Formula	Space group	System	Method	Remark	Result
Ni2GaS3(010) slab	Cc, monoclinic	-	r2SCAN meta-GGA	-	work function φ 5.38 eV
PbMg7Mo16O32	I-42m	-	r2SCAN+U	-	max. atomic moment 1.73 μB; magnetization 0.00 T; energy gain of the FM state over the most stable alternative spin configuration -231 meV per magnetic atom
NaCdGeAs2	P-1, triclinic	-	DD-r2SCANH with spin-orbit coupling	-	computed bandgap energy 1.29 eV
pentacopper silicide	P-62m, hexagonal	-	r2SCAN meta-GGA	-	elastic shear modulus 48 GPa; Young's modulus of elasticity 130 GPa
CdGa4Sb4S	Cm	-	r2SCAN meta-GGA	-	ρ_calc 5.37 g/cm^3; formation energy ΔE_cp relative to the most competing phases 29 meV per atom; cohesive energy 2.87 eV/atom
ditungsten trinitride	Cm, monoclinic	-	r2SCAN meta-GGA	-	ρ_calc 12.52 g/cm^3; formation energy ΔE_cp relative to the most competing phases -112 meV per atom; cohesive energy 6.62 eV/atom; total density of states (TDOS) at E_F 0.02 per eV per atom
TiTa3Nb2(100) slab	Cmmm, orthorhombic	-	GGA-PBEsol	-	surface energy per unit area 2.37 J m⁻²
BiMoO4	Pnna, orthorhombic	-	r2SCAN meta-GGA	the magnetic order is undecided	max. atomic moment 0.48 μB; magnetization 0.13 T; absolute spin polarisation at the Fermi level 80 %; energy gain of the FM state over the most stable alternative spin configuration 3 meV per magnetic atom
ThFe2Ge2	I4/mmm, tetragonal	-	r2SCAN meta-GGA	-	max. atomic moment 2.61 μB; magnetization 0.00 T; absolute spin polarisation at the Fermi level 0.00 %; energy gain of the FM state over the most stable alternative spin configuration -11 meV per magnetic atom
NaAlTe3	P21/c, monoclinic	-	r2SCAN+rVV10	-	formation energy -0.62 eV/atom
weberite-type Na2Te2O7	-	-	HSE06 hybrid DFT	-	computed bandgap energy 2.69 eV
Ga2GeS	Pna21	-	HSE06 hybrid DFT	-	computed lowest direct bandgap 1.64 eV; computed band gap including spin-orbit coupling 1.61 eV
Mg3MoO6	R3, rhombohedral	-	HSE06 with spin-orbit coupling where it matters, at 300 K	-	m*_DOS,e (HSE06) 6.23 m₀
Ba2PtSb2	C2/m	-	GGA-PBEsol	-	magnetic moment 0.00 μB/atom
Ga4SnS7	Pc	-	r2SCAN+rVV10	-	magnetic moment 0.00 μB/atom
1T-Ta2CS2	P-3m1	-	r2SCAN meta-GGA	-	volume per atom 16.6 Å³ per atom
Sc2AuZn	P4/mmm	(100) surface	BEEF-vdW, on RPBE's structures	-	E_ads(H) from BEEF-vdW -0.78 eV; BEEF-vdW adsorption energy of CO -1.63 eV; BEEF-vdW adsorption energy difference E_ads(H) − E_ads(CO) 0.85 eV
CaB2N2H10	C2	-	r2SCAN+rVV10	-	volume per atom 8.0 Å³ per atom
Cs2MgF4	I4/mmm, tetragonal	-	r2SCAN meta-GGA	-	elastic shear modulus 19 GPa; Young's modulus of elasticity 48 GPa
Mo3Co3N	Fd-3m	-	r2SCAN+rVV10	-	formation energy -0.17 eV/atom
NbSn2	Fddd, orthorhombic	-	r2SCAN meta-GGA	-	formation energy -0.11 eV/atom
CeAuSb	P63/mmc	-	r2SCAN meta-GGA	-	formation energy -1.04 eV/atom
Ba2Si5N8	Pmn21, orthorhombic	-	HSE06 hybrid DFT	-	HSE06 conduction-band complexity factor 2.6; smallest principal electron effective mass (HSE06) 0.64 m₀; m_e* (HSE06, heaviest direction) 4.45 m₀; min[E_CB2(k) − E_CB1(k)] for k near the CBM (HSE06) 0.12 eV; assured n-type complexity factor calculated with the HSE06 hybrid functional 2.6; assured electron density-of-states effective mass (HSE06) 2.47 m₀
ZnAlSbTe	Pmn21, orthorhombic	-	r2SCAN meta-GGA	-	volume per atom 29.0 Å³ per atom